First-principles data

Mg2PdAu4 (space group I4/mmm) was studied in DFT-r2SCAN, where its nearest neighbours (Au–Au) equals 2.78 Å and its nearest neighbours (Mg–Pd) equals 2.78 Å.

rhombohedral Bi2Cu4S5 (space group R-3m) was studied in DFT-r2SCAN, where its states at the Fermi level equals 0.37 per eV per atom.